DFT results

[r2SCAN+SOC] Au6TiY [Pmm2] (remark: doubtful: it includes the strain energy of another functional's geometry): formation enthalpy = -0.6 eV atom⁻¹
[HSE] FeGe2 [I4/mcm] (remark: doubtful: it includes the strain energy of another functional's geometry): formation enthalpy = 0.1 eV atom⁻¹
[PET-MAD-S 1.6+D3(BJ) (machine-learned potential)] AsBiIn4PSb [Pm]: formation enthalpy = -0.2 eV atom⁻¹
[PET-OMAD-S (machine-learned potential)] Al2Cu2PtRu [Fmm2]: formation enthalpy = -0.1 eV atom⁻¹
[SevenNet-l3i5 (machine-learned potential)] Cu5Ag4 [I4/m]: formation enthalpy = 0.1 eV atom⁻¹
[RPA@PBEsol] CoNi2Ga [P4/mmm] (remark: doubtful: it includes the strain energy of another functional's geometry): formation enthalpy = -0.2 eV atom⁻¹
[r²SCAN] BaGeHg [P63/mmc]: formation enthalpy = -0.6 eV atom⁻¹
[GGA-PBEsol] AuNi3Sn2 [P6/mmm]: formation enthalpy = -0.1 eV atom⁻¹
[MACE-MPA-0 (machine-learned potential)] Hf3N8Ta5 [Amm2]: formation enthalpy = -1.3 eV atom⁻¹
[SevenNet-0 (machine-learned potential)] In3AlP2Sb2 [Cm]: formation enthalpy = -0.2 eV atom⁻¹
[r²SCAN] CrMoP2 [P-6m2], P-6m2 ordered phase, 19% dissimilar pairs: formation enthalpy = -0.5 eV atom⁻¹
[GGA-PBEsol] Ir7V [P-6m2]: formation enthalpy = -0.2 eV atom⁻¹